DFT results

formula; symmetry; system; theory; remark; ω_max(Γ) [1/cm]
HgIn; R-3m; -2.4% biaxial strain in the (0001) plane; DFT-r2SCAN; "doubtful: the k-mesh, or the interpolation on it, may be too coarse; without LO-TO splitting"; 127
AgCu2Al; R3m, no. 160; -; EAM (force field); without LO-TO splitting; 269
LiGa3; Pm-3m, no. 221; on the lattice of LiAl3; PBEsol+D3(BJ); without LO-TO splitting; 341
CrNbTe2O10; P4, no. 75; -; CHGNet 0.3.0 (machine-learned potential); without LO-TO splitting; 1144
ScAlP2; P3m1, no. 156; -; DFT-PBE; without LO-TO splitting; 380
RbCuTe; P4/nmm, no. 129; +0.5% biaxial strain in the (001) plane; PET-OMAD-S (machine-learned potential); without LO-TO splitting; 134
PtNi4Si10; R-3m, no. 166; -; SevenNet-0 (machine-learned potential); without LO-TO splitting; 358
AuAl5S8; F-43m, no. 216; -; PET-OMat-S+D3(BJ) (machine-learned potential); without LO-TO splitting; 480